## amorphous In-Ga-Zn-O (In:Ga:Zn = 1:2:1), Ga atom (bonded to 4 O; to 5 O without the defect; 2.59 Å from the defect) at interstitial H (charge -1; as a hydroxyl; nearest metals Zn at 2.5 Å, Zn at 2.5 Å, Ga at 2.6 Å, Ga at 2.6 Å and Ga at 2.9 Å)
DFT-r2SCAN results
remark: such values missed their lab check; a learned potential made the glass; metals trap two of the electrons, and in HSE06 such forms are almost never as stable as charge +1; includes a lasting rearrangement of the glass
C_Q(⁷¹Ga): 14.7 MHz
asymmetry parameter of the nuclear quadrupole interaction: 0.23

## amorphous In-Ga-Zn-O (In:Ga:Zn = 1:1:2), O atom (bonded to 1 In and 3 Zn; 3.30 Å from the defect) at an O vacancy holding one H (charge -1; as H on metal; the missing O was bonded to 1 In, 1 Ga and 2 Zn; nearest metals In at 1.7 Å, Zn at 2.1 Å, Zn at 2.2 Å, Ga at 2.6 Å and Ga at 3.5 Å)
LAK on r2SCAN geometries results
remark: such values missed their lab check; a learned potential made the glass; metals trap two of the electrons, and in HSE06 such forms are almost never as stable as charge +1
C_Q(¹⁷O): -3.35 MHz

## silicon, substitutional Au impurity adjacent to an interstitial vanadium atom, charge 0, spin 1, about C3v symmetry, nucleus: Si with 4 Si at 2.33 to 2.36 Å, 4.79 Å from the atom with the most spin, mean of 3 alike
DD-PBE0 on HSE06 geometries results
remark: the isotropic part lacks core polarization
²⁹Si isotropic hyperfine coupling constant: -15.5 MHz
axial spin-dipolar term b of the ²⁹Si A-tensor (A∥ = a_iso + 2b): -0.52 MHz

## reaction Pt(CH3)3Cp(g) + 23 H2O2(g) → Pt(s) + 8 CO2(g) + 30 H2O(g)
rev-vdW-DF2 results
remark: this method missed its lab check, putting depositions too far uphill
reaction energy (electronic): -72.61 eV
reaction Gibbs energy at 200 °C with all gaseous species at partial pressures of 1 bar: -81.81 eV
reaction Gibbs energy at 300 °C with all gaseous species at partial pressures of 1 bar: -83.64 eV
reaction Gibbs energy at 400 °C with all gaseous species at partial pressures of 1 bar: -85.42 eV

## anatase TiO2 in I41/amd, Mn on Ti's site, charge -2, spin 5/2, about D2d symmetry, nucleus: O with 2 Ti at 1.83 to 1.91 Å and 1 Mn at 2.05 Å, 2.05 Å from the atom with the most spin, mean of 4 alike
r2SCAN on HSE06 geometries results
¹⁷O CQ: -0.75 MHz
Voronoi atomic spin population ρ: 0.037 electrons

## near-interface Si vacancy in SiO2/Si(111), Δz = 1.9 Å into Si from interface 1, site with coordination 4 (all Si)
DFT-r2SCAN results
remark: one site in one model; shallow levels aren't counted; a nearby site is lower; a lower state of another sort isn't counted
equilibrium charge state for any Fermi level position in the Si gap: 0.00 e

## amorphous In-Ga-Zn-O (In:Ga:Zn = 5:1:3), In atom (with a share of the trapped electrons; neighbours O at 2.13, 2.18 and 2.29 Å; nearest metal Zn at 2.63 Å; 2.85 Å from the defect) at interstitial H (charge -1; as a hydroxyl; nearest metals Ga at 2.3 Å, Zn at 2.4 Å, In at 2.7 Å, Zn at 2.8 Å and In at 2.9 Å)
DFT-r2SCAN results
remark: not checked against measurements; a learned potential made the glass; it may ionize in a larger cell; metals trap two of the electrons, and in HSE06 such forms are almost never as stable as charge +1; includes a lasting rearrangement of the glass; without the cell's charged background, about 0.2 eV higher per unit of positive charge; with the core hole its sign may differ
In 1s binding energy shift without final-state effects, relative to the In average in the defect-free film: 0.14 eV
initial-state indium 1s core-electron binding energy minus that of the same atom without the defect: 0.09 eV

## nickel monosilicide in Pnma, C bound to the Si vacancy
PBEsol on rescaled r2SCAN geometries results
remark: not checked against measurements
log₁₀(N_vac/N_host) for a trapped C fraction of 0.5 at T = 100 °C: -24.5
log₁₀(N_vac/N_host) for a trapped C fraction of 0.5 at T = 400 °C: -13.8
log₁₀(N_vac/N_host) for a trapped C fraction of 0.5 at T = 800 °C: -8.8

## interstitial H near the interface of HfO2/SiO2 on Si(001), 0.5 Å into a-SiO2 from interface 4, where SiO2 meets the lower (001) face of Si, +1 charge: 1 O neighbour(s), -1 charge: 1 Si neighbour(s)
DFT-HSE06 results
remark: one site in one model; its depth differs with its charge
net spin polarization N↑ − N↓ in charge state -1: 0.00 Bohr magnetons
H–Si bond length, the shortest bond of the H atom, in charge state -1: 1.450 angstrom
IAO atomic charge of H for the defect in charge state -1: -0.16 e

## monoclinic hafnia, Ba dopant on a Hf site adjacent to a S dopant on an O site (Ba_{Hf}–S_{O}), charge +1, spin 1/2, on the O site with 3 Hf at a mean 2.08 Å, about C1 symmetry, nucleus: S with 2 O at 1.66 to 2.02 Å, 3 Hf at 2.48 to 3.21 Å and 1 Ba at 2.84 Å, part of the defect and with the most spin
r2SCAN on HSE06 geometries results
remark: this charge is never the stable one; the isotropic part lacks core polarization
isotropic ³³S hyperfine constant: 221 MHz
uniaxial hyperfine constant (A∥ − a)/2 of sulfur-33: 50.5 MHz

## rhombohedral LAO in R-3c, Si dopant on an Al site adjacent to an O-site vacancy (Si_{Al}–V_{O}), most stable geometry for each charge state
DFT-HSE06 results
remark: rough, as the host's stress is far from linear; the pair may not be bound; not checked against measurements
rate of change with pressure of ET − EV for the (+2/+1) level: -11 meV/GPa
pressure coefficient of EC − ε(+2/+1): 2 meV/GPa

## a-GaZnO (Ga:Zn = 2:1), O atom (neighbours Ga at 1.79 Å (which has 4 O), Zn at 1.89 Å (4 O), Zn at 1.98 Å (4 O)), pristine structure from quench run 7, 1 eV line broadening, absolute energy scale set by the measured peak of ZnO
r2SCAN with half a core hole results
remark: not checked against measurements; a learned potential made the glass
oxygen K-edge photoabsorption cross section at peak 1 of 2: 1.19 Mb
σ_abs at O K-edge peak 2 of 2: 0.45 Mb

## reaction Si2Cl6* → 2 SiCl3* on Ni-terminated δ-Ni2Si(100) (axes b < a < c) precovered with 3.8 Cl per nm², cell cross-section 1.05 nm^2
rev-vdW-DF2 results
remark: this method missed its lab check on clean surfaces' barriers; the layer rearranges into a higher form than its reference, and a lower one may exist; the barrier may be too high, as the path starts above the reactants' lowest state; the surface itself rearranges; only an estimate, as no saddle converged
activation barrier relative to the adsorbed reactant: 0.50 eV

## HfZrO4 in Pc, Mg on Hf's site next to Ta on Hf's site, polar orthorhombic phase, Hf and Zr in alternate (001) planes, charge 0, spin 1/2, about C1 symmetry, nucleus: Hf with 7 O at 2.02 to 2.27 Å, 2.27 Å from the atom with the most spin
DD-PBE0 on HSE06 geometries results
Voronoi atomic spin population ρ: -0.011 electrons

## MoOCl4* on CH3-precovered Mo(321), 7.2 CH3 nm⁻², cell cross-section 1.11 nm^2
optB88-vdW//rev-vdW-DF2 results
remark: the same calculation in rev-vdW-DF2 missed its lab check on clean surfaces; the layer rearranges into a higher form than its reference, and a lower one may exist; it may split as it lands; the search may have missed a lower arrangement of the layer
adsorption energy relative to that on the clean surface (positive = destabilized): 3.76 eV

## F diffusion along the bcc-W Σ13 (431)[-111] symmetrical tilt grain boundary
DFT-r2SCAN results
remark: this method missed its lab check
Em(F_i) along [-111]: 0.64 eV
Em(F_i) along [2-57]: 2.12 eV

## ordered In0.5Al0.5P in P-4m2, Re dopant on an Al site (Re_{Al})
DFT-HSE06 results
nearest-neighbor Re-P distance (charge state -1): 2.31 angstrom
Re dopant offset from the lattice site at q = -1: 0.13 angstrom

## clean GaN(11-20), neutral Ca atom on Ga's site, 1.14 nm² cell
r2SCAN+rVV10 results
remark: includes a rearrangement of the surface
Bader partial charge on calcium in the outermost atomic layer: 1.55 e

## gas-phase protolysis Sc(Me-amd)3 + H2O2 → Sc(Me-amd)2(OOH) + HMe-amd, HMe-amd: N,N'-dimethylacetamidine, Me-amd: N,N'-dimethylacetamidinate
PW6B95-D3(BJ)//ωB97X-D3(BJ) results
remark: the same calculation in ωB97M-V missed its lab check on activation energies; the saddle lies below the separated products
enthalpy of activation at 298 K (singlet pathway, from separated reactants): -56.9 kJ/mol

## amorphous Al2O3 with 7.2 F per nm², surface Al atom (bonded to 2 F and O, and to F of the adsorbate; level with the adsorbate-free surface's top heavy atom) beside reacted CF2 (split into CF (on Al and O) and F (on Al)), coverage 0.90 per nm²
r2SCAN ΔSCF on r2SCAN+rVV10 geometries results
remark: its lab check passed, but had no case like this; one small patch, and a learned potential made the glass; the surface is metastable, as it has a lower form; other products may be lower
Al 2p3/2 CLS relative to the substrate component: 0.12 eV
initial-state contribution to the Al 2p3/2 core-level shift relative to the substrate peak: -0.83 eV
Al 2p3/2 final-state shift vs. the substrate line: 0.95 eV

## O_i near the m-HfO2(001)/a-SiO2 interface, 2.1 Å into the monoclinic HfO2 from interface 1, bonded to 1 O at charge +2, bonded to 1 Hf + 2 Si at charge -2
DFT-HSE06 results
remark: one site in one model; includes a wider rearrangement of the stack; the defect moves or rebonds away from this site; not converged with the cell's size; its depth differs with its charge; this method missed its lab check; includes rebonding
ΔQ between the relaxed geometries of charge states +2 and 0: 28.4 amu^½ Å

## a-InZnO (In:Zn = 1:3), O atom (of those within 4 Å) whose 1s level changes most at interstitial H (charge -1)
r2SCAN ΔSCF results
remark: not checked against measurements; a learned potential made the glass; without the cell's charged background, about 0.2 eV higher per unit of positive charge; some sites may ionize in a larger cell; some sites aren't minima in HSE06; some sites include a lasting rearrangement of the glass; most sites probably have a lower form
average O 1s chemical shift from the mean oxygen binding energy in the defect-free film (28 sites): -0.38 eV
O 1s chemical shift with respect to the average O 1s binding energy in the defect-free film, lowest of 28 sites: -0.89 eV
O 1s BE shift vs. the defect-free film's O mean (highest of 28 sites): 0.59 eV
site-averaged oxygen 1s core-electron binding energy shift (ΔCEBE) for the 7 sites bonded to 2 indium and 2 zinc atoms, relative to the oxygen mean in the defect-free film: -0.41 eV
site-averaged oxygen 1s core-electron binding energy shift (ΔCEBE) for the 13 sites bonded to 1 indium and 3 zinc atoms, relative to the oxygen mean in the defect-free film: -0.29 eV
mean O 1s binding energy of the 5 sites bound to 4 Zn minus that of all O atoms in the defect-free film: -0.40 eV

## TiI4 adsorbed on Al-terminated γ-TiAl(110) precovered with 8.8 CH3 per nm², cell cross-section 1.37 nm^2
rev-vdW-DF2 results
remark: the surface itself rearranges; the layer rearranges into a lower form than its reference; the layer has a lower arrangement that the search missed; the search may have missed a lower arrangement of the layer; may include a further rebuilding of the surface; the layer is metastable
longest Ti-I bond length in the adsorbate: 2.62 angstrom

## cubic indium(III) oxide, O self-interstitial adjacent to an O self-interstitial (O_{i}–O_{i}), q = -2, point group C1
HSE06 at r2SCAN's lattice results
shortest O–O bond length at the defect (80-site supercell, single k-point): 1.459 angstrom
average distance of 4 In neighbors from the defect's O closest to In, 80-site supercell with one k-point: 2.139 angstrom